crystal, case, functional, remark, "theoretical shift in band-gap energy when the undoped host is given as many electrons, balanced by a uniform positive background charge [eV]", optical bandgap increase of the undoped host with as many excess electrons in a homogeneous neutralizing background [eV], "electron effective mass from the plasma frequency (undoped host in jellium, same n) [mₑ]", unscreened plasma frequency of the undoped host with the same number of electrons in a jellium background [eV]
GaN (space group P6_3mc) doped with 6.1×10²⁰ cm⁻³ of O replacing 1.39% of the N atoms, "regularly spaced neutral dopants, constrained to the pristine r2SCAN cell, no SO coupling", LAK on r²SCAN geometries, the same calculation in HSE06 missed its lab check, -0.010, 1.041, 0.373, 1.50